Simulation summary

- BeLiAs(001) surface [P4/nmm], film thickness 12.1 Å: DFT (LDA) ionization potential (IP) 3.4 eV
- marcasite-type RuSb2 [Pnnm], (010) surface, 13.3 Å film: LAK ionization potential (IP) 4.7 eV
- beta-GaLiO2(100) surface, film thickness 13.5 Å: DFT (LDA) ionization potential (IP) 6.0 eV
- CaCrO4 [I41/amd], (110) surface, 7.8 Å film: r2SCAN+rVV10 (remark: doubtful) ionization potential (IP) 7.7 eV
- 3C-SiC(110) surface, slab thickness 9.2 Å, H-passivated: DFT (r2SCAN) ionization potential (IP) 5.3 eV
- TiCdBr5Cl, isolated sheet: DFT-PBEsol ionization potential (IP) 7.0 eV
- ordered SnS0.5Se0.5 [Pmc21], isolated sheet, layer count 2: DFT (LDA) (remark: doubtful) ionization potential (IP) 4.6 eV
- MgC2(001) surface [I4/mmm], film thickness 11.2 Å: DFT-PBEsol (remark: doubtful: the cells may differ in a second way, such as a distortion that only some of them made, so their differences needn't come from the stated change) ionization potential (IP) 6.6 eV
- CdI2 [R3m], isolated sheet, layer count 2: DFT (LDA) ionization potential (IP) 6.4 eV
- WSSe [P-3m1], isolated sheet, layer count 5: HSE06@PBE (remark: doubtful) ionization potential (IP) 4.7 eV
- bridgmanite (MgSiO3) [Pnma], (001) surface, 4.8 Å film: HSE06@PBE ionization potential (IP) 7.4 eV
- MoTe2, isolated sheet: DFT-PBEsol ionization potential (IP) 4.9 eV
- SrTe, (001) surface slab, thickness ≈ 13 Å, Ba substituted for the outermost Sr: DFT-PBE ionization potential (IP) 4.1 eV
- LiSiNO(100) surface [Pca21], film thickness 10.5 Å: DFT-PBEsol ionization potential (IP) 6.0 eV
- t-ZrO2(100) surface, film thickness 9.0 Å: HSE06@PBE ionization potential (IP) 6.3 eV
- ferroelectric NaNO2(010) surface, film thickness 8.2 Å: DFT-PBE ionization potential (IP) 6.2 eV
- ordered Ga0.8Al0.2P(100) surface [Imm2], film thickness 7.8 Å: PBE+D4 ionization potential (IP) 5.6 eV
- ZnHgCdTe3(010) surface [Cm], film thickness 9.2 Å: HSE06@PBE ionization potential (IP) 5.6 eV
- HfLa2BaO6, (001) surface slab, ~9 Å thick, indexed on the ordered crystal's axes, outermost La replaced by Bi: r2SCAN+rVV10 ionization potential (IP) 5.5 eV
- Mg3HgSTe3 [P3m1], (11-20) surface, 6.7 Å film: DFT-PBEsol ionization potential (IP) 5.5 eV
- zinc-blende Si0.5Ge0.5(110) surface [F-43m], slab thickness 7.9 Å, H-passivated: hybrid DFT (HSE06) ionization potential (IP) 5.0 eV
- GeSi5(11-20) surface [P3m1], slab thickness 3.9 Å, H-passivated: DFT (LDA) ionization potential (IP) 5.0 eV
- ordered InP0.5Sb0.5(11-20) surface [P3m1], film thickness 8.9 Å: DFT-PBE ionization potential (IP) 4.9 eV
- ordered Ga0.8Al0.2P0.8As0.2(11-20) surface [R3m], film thickness 7.8 Å: DFT-PBEsol ionization potential (IP) 5.3 eV
- BaSeS(010) surface [Cc], film thickness 9.6 Å: DFT-PBEsol ionization potential (IP) 4.4 eV
- ScBiSeTe2, isolated sheet: DFT-PBEsol ionization potential (IP) 5.4 eV
- ordered In0.5Ga0.5P0.5Sb0.5(11-20) surface [R3m], film thickness 4.3 Å: DFT-PBEsol ionization potential (IP) 5.2 eV
- SnPbSSe(11-20) surface [R3m], film thickness 8.4 Å: DFT-PBE ionization potential (IP) 4.4 eV
- ordered AlTe0.5Se0.5 [R3m], isolated sheet, layer count 2: HSE06@PBE (remark: doubtful) ionization potential (IP) 5.5 eV
- Sb2S3 [C2/m], isolated sheet, layer count 2: PBE+D3(BJ) ionization potential (IP) 5.8 eV
- InBP2(11-20) surface [R3m], film thickness 7.3 Å: DFT (LDA) ionization potential (IP) 5.2 eV
- SnPb2Se3(11-20) surface [P-3m1], film thickness 4.3 Å: DFT (r2SCAN) ionization potential (IP) 4.8 eV